- Ba3LaTe4 [Cmmm], K substituting for Ba (site 1 of 2), 1 in 12: PBEsol density of states within about 0.4 eV of the Fermi energy 0.338 states/eV per atom
- Sr2Ir5Ge4 [Fmmm]: BEEF-vdW density of states within about 0.4 eV of the Fermi energy 0.358 states/eV per atom
- IrPt6Pd [P4/mmm, #123], neutral iridium vacancy defect, 32-atom cell: GAM density of states within about 0.4 eV of the Fermi energy 1.519 states/eV per atom
- TiNb2Al2 [P4/mbm, #127], neutral titanium vacancy defect, 30-atom cell: HSE06 density of states within about 0.4 eV of the Fermi energy 0.580 states/eV per atom
- La8As3Se5 [R-3m, #166]: r2SCAN density of states within about 0.4 eV of the Fermi energy 0.476 states/eV per atom
- TiAl7 [Fm-3m, #225], neutral titanium antisite on the aluminum site (next to 10 Al and 2 Ti), 32-atom cell: PBEsol density of states within about 0.4 eV of the Fermi energy 0.589 states/eV per atom
- TaNbW2S8 [P-6m2, #187]: r2SCAN+D3(BJ) density of states within about 0.4 eV of the Fermi energy 0.345 states/eV per atom
- Mo2NiAl9 [P1]: r2SCAN+rVV10 density of states within about 0.4 eV of the Fermi energy 0.437 states/eV per atom
- Cu3AsS4 [I-42m, #121], arsenic-site platinum, 1 in 4: GAM density of states within about 0.4 eV of the Fermi energy 0.302 states/eV per atom
- FeSi [Pm-3m], Sb substituting for Si, 1 in 16: r2SCAN+SOC density of states within about 0.4 eV of the Fermi energy 0.652 states/eV per atom
- WMoSTe3 [Pm], Cl substituting for Te (site 3 of 6), 1 in 12: r2SCAN density of states within about 0.4 eV of the Fermi energy 0.300 states/eV per atom
- RbMnP [P4/nmm, #129], neutral phosphorus vacancy defect, 24-atom cell: PBEsol (remark: doubtful: the run may have ended in a false, metastable or unconverged electronic or spin state) density of states within about 0.4 eV of the Fermi energy 0.752 states/eV per atom, spin polarisation in the vicinity of the Fermi level -37.11 %, total spin magnetic moment of the cell 15.72 Bohr magnetons, maximum local spin moment 2.430 Bohr magnetons
- MoTaS4 [P-6m2, #187], sulfur-site antimony (next to 3 Mo), 1 in 16: r2SCAN+rVV10 density of states within about 0.4 eV of the Fermi energy 0.508 states/eV per atom
- Nb13Rh3 [Amm2, #38], neutral niobium vacancy defect (site 7 of 7), 32-atom cell: SOGGA density of states within about 0.4 eV of the Fermi energy 0.917 states/eV per atom
- NpFe2Si2 [I4/mmm, #139], iron-site copper, 1 in 10: LDA density of states within about 0.4 eV of the Fermi energy 1.835 states/eV per atom, spin polarisation in the vicinity of the Fermi level 59.56 %, total spin magnetic moment of the cell 15.03 Bohr magnetons, maximum local spin moment 3.051 Bohr magnetons
- Ti3RhIr8 [P2/m, #10]: mBEEF density of states within about 0.4 eV of the Fermi energy 0.729 states/eV per atom
- Au4In10Bi [P-1, #2], neutral boron at an interstitial site, 30-atom cell: HSE06 density of states within about 0.4 eV of the Fermi energy 0.314 states/eV per atom
- YIn3N4 [Pm-3m], C substituting for N (next to 6 In), 25% C: LDA density of states within about 0.4 eV of the Fermi energy 0.395 states/eV per atom
- Pd3AuSn2Sb6 [R-3, #148], neutral palladium self-interstitial, 24-atom cell: optB86b-vdW density of states within about 0.4 eV of the Fermi energy 0.425 states/eV per atom
- BaSr2Cu [R3m, #160], strontium-site scandium (site 1 of 2), 1 in 14: WC density of states within about 0.4 eV of the Fermi energy 0.919 states/eV per atom
- PdPt3Ge2 [Pmc2_1, #26], neutral platinum vacancy defect (site 3 of 3), 24-atom cell: r2SCAN+SOC density of states within about 0.4 eV of the Fermi energy 0.224 states/eV per atom
- Zr4O [Pm-3m, #221], neutral zirconium vacancy defect (12-fold site), 40-atom cell: HSE06 density of states within about 0.4 eV of the Fermi energy 0.562 states/eV per atom
- Sr4Pd5Zn3 [P-6m2, #187], zinc-site indium (site 2 of 2), 1 in 9: r2SCAN+SOC density of states within about 0.4 eV of the Fermi energy 0.387 states/eV per atom
- SnPtS2Te2 [P3m1, #156], sulfur-site bromine (site 1 of 2), 1 in 8: r2SCAN+D3(BJ) density of states within about 0.4 eV of the Fermi energy 0.338 states/eV per atom
- YbAg2Si2 [I4/mmm]: rMS-RPBEl density of states within about 0.4 eV of the Fermi energy 0.289 states/eV per atom
- Ti6Pt7Al16 [Fm-3m, #225]: WC density of states within about 0.4 eV of the Fermi energy 0.336 states/eV per atom
- Pt2PdAl [P4/mbm]: HSE06 (remark: doubtful: the cells may differ in a second way, such as a distortion that only some of them made, so their differences needn't come from the stated change) density of states within about 0.4 eV of the Fermi energy 0.435 states/eV per atom
- Ti7PtC5 [Cm, #8], far pair: OFR2 density of states within about 0.4 eV of the Fermi energy 0.551 states/eV per atom
- B2 WMo, neutral molybdenum vacancy defect, 32-atom cell: PBEsol density of states within about 0.4 eV of the Fermi energy 0.518 states/eV per atom
- Ru2B3 [P63/mmc], Au substituting for Ru, 1 in 16: HSE06 density of states within about 0.4 eV of the Fermi energy 0.155 states/eV per atom
- Mn3Fe8Si5 [Pm-3m], neutral Si vacancy (site 3 of 3), 32-atom cell: r2SCAN (remark: doubtful) density of states within about 0.4 eV of the Fermi energy 0.530 states/eV per atom, spin polarisation in the vicinity of the Fermi level 78.58 %, total spin magnetic moment of the cell 14.03 Bohr magnetons, maximum local spin moment 3.031 Bohr magnetons
- spinel Mg2VO4, vanadium-site lead, 1 in 4: LDA density of states within about 0.4 eV of the Fermi energy 0.341 states/eV per atom, spin polarisation in the vicinity of the Fermi level 57.56 %, total spin magnetic moment of the cell 1.869 Bohr magnetons, maximum local spin moment 0.799 Bohr magnetons